When In2GaAlN4 (R3m) is calculated with r2SCAN+rVV10, the bulk modulus is 167 GPa. When metatelluric acid (P21/c) is calculated with r2SCAN+D4, the bulk modulus is 51 GPa. We ran PBEsol on tristrontium silicate (P4/ncc) and found that its bulk modulus is 59 GPa. When Zr6TaAlC8 (Fm-3m) is calculated with r2SCAN, the bulk modulus is 233 GPa. When Mg4Sb2O9 (P-3c1) is calculated with r2SCAN, the bulk modulus is 156 GPa. We ran r2SCAN+rVV10 on lithium indium oxide (Pnma) and found that its bulk modulus is 132 GPa. When Ta3W5Mo4 (C2/m) is calculated with PBEsol, the bulk modulus is 281 GPa. When 2H delafossite CuCoO2 is calculated with r2SCAN, the bulk modulus is 206 GPa. We ran r2SCAN on WMn2Pt5 (Cmmm) and found that its bulk modulus is 226 GPa. We ran r2SCAN+U on Cd5Mn2O8 (Immm) and found that its bulk modulus is 141 GPa. We ran r2SCAN on Hf3Zr3W4N6S8Br4F2 (P3) and found that its bulk modulus is 35 GPa. When Co3NiIr2 (P-62m) is calculated with r2SCAN, the bulk modulus is 264 GPa. When ScHf8TiN12 (C2/m) is calculated with LDA, the bulk modulus is 241 GPa. We ran r2SCAN+rVV10 on Ba4AgPd2O6Br2 (I4/mmm) and found that its bulk modulus is 71 GPa. We ran r2SCAN on perovskite BiRhO3 and found that its bulk modulus is 194 GPa. When CaLuScZrS6 (C2) is calculated with r2SCAN, the bulk modulus is 46 GPa.